Crystal  Space group  Theory  Remark  Result
WSnSe4  P-6m2  rev-vdW-DF2  without LO-TO splitting  highest optical phonon frequency at Γ 273 cm-1
NbCrCSi  Pmm2  PBEsol  without LO-TO splitting  highest optical phonon frequency at Γ 623 cm-1
TiWCN  P3  TPSS  doubtful: it includes the strain energy of another functional's geometry  formation energy -0.57 eV atom⁻¹
L10 NiPt  P4/mmm  BLYP  -  polycrystalline longitudinal sound velocity 4.570 km/s; transverse wave speed c_T in a polycrystalline solid 2.307 km/s; Debye temperature (elastic) 318.5 K